We ran r²SCAN on r²SCAN+rVV10 geometries on a C atom (in C10H24N3W; bonded to 3 H and C; one of 6 alike) of reacted W(NtBu)2(NMe2)2 (split into C10H24N3W (on Ru) and C2H6N (on Ru)) on clean Ru(0001) surface (surface coverage 0.63 nm⁻²) (remark: other products may be lower) and found that its ground-state q_Bader(C) is 0.03 e and its range of initial-state C 1s core-level shifts among like atoms (max − min) is 0.41 eV.

We ran ωB97M-V//ωB97X-D3(BJ) on the gas-phase reaction MoCl5 + Si(O)(OSiH3)2 → Mo(OSiCl(OSiH3)2)Cl4 (second reactant: a molecular model of a silanone, which is an Si=O; surface modeled: silica) (remark: not checked against measurements) and found that its enthalpy of reaction at 298 K is -329.4 kJ/mol, its ΔG_rxn (100 °C, 1 bar) is -254.8 kJ/mol, its ΔG_rxn (200 °C, 1 bar) is -234.6 kJ/mol, its ΔG_rxn (300 °C, 1 bar) is -214.6 kJ/mol and its ΔG_rxn (400 °C, 1 bar) is -194.8 kJ/mol.

When atomic H adsorbed on Ge(100)-(2×1), with one OH and one H on each dimer, and every OH on the same side of the row (coverage 0.78 per nm², reacted: OH2 (with OH from the surface, unbound)) is calculated with rev-vdW-DF2//r²SCAN+rVV10 (remark: not checked against measurements; other products may be lower), the reactive adsorption energy from the gas (negative if exothermic) is -2.02 eV.

We ran DFT-LDA on HfO2 in the tetragonal P42/nmc phase (epitaxial constraint: polar phase (001), biaxial strain -2%, orientation chosen by lowest energy for this phase) (remark: the same calculation in r2SCAN+rVV10 missed its lab check; functionals disagree widely) and found that its tr(ε^S)/3 (static, relative) is 53.3, its through-thickness static dielectric constant κ at constant strain, for a film with its fourfold axis along the normal is 17.8, its lowest principal static dielectric constant at constant strain is 17.8, its intermediate principal static κ at fixed strain is 59.0 and its highest principal static relative permittivity at constant strain is 83.2.

When gaseous IrClBr2 (name: dibromochloroiridium) is calculated with ωB97X-D3(BJ), the vibrational zero-point energy is 0.077 eV.

We ran r²SCAN ΔSCF on r²SCAN+rVV10 geometries on a surface Ta atom (bonded to 5 N and H, and to C of the adsorbate; 0.7 Å below the adsorbate-free surface's top heavy atom) beside intact adsorbed SiMe3(NHSiMe3) on bare cubic TaN(100), distorted (coverage 0.65 per nm²) (remark: its lab check passed, but had no case like this; the thin slab distorts; the surface is metastable, as it has a lower form; the slab is probably too thin, so it may be 0.4 eV off; its calibration, in a metal, may not carry over; at best metastable, as a reacted form is lower) and found that its Fermi-referenced Ta 4f7/2 XPS binding energy calibrated to a single measured peak is 23.85 eV.

We ran ωB97M-V//r²SCAN+rVV10 with a CCSD(T) cluster correction on the reaction O-H* + SiH3Cl → O-SiH3* + HCl on amorphous SiO2 with 4.1 OH per nm² (1.45 nm² cell) (remark: r2SCAN+rVV10 missed its lab check on barriers; one patch of a glass that a learned potential made; the reference surface relaxed to a lower form; the slab has a lower form) and found that its E_TS relative to the separated reactants is 0.53 eV.

When a free-standing Hf0.5Zr0.5O2 slab (parent phase: monoclinic P21/c, orientation: (011), cation layers: 8) (alternating Hf/Zr layers, coverage of 5 H2O per 38 Å² surface cell on each side) is calculated with r²SCAN on r²SCAN+rVV10 geometries (remark: not checked against measurements; some molecules are loosely bound and turn easily; sensitive to the arrangement of H), the vacuum-level difference ΔE_vac between the two sides (absolute value) is 0.01 eV.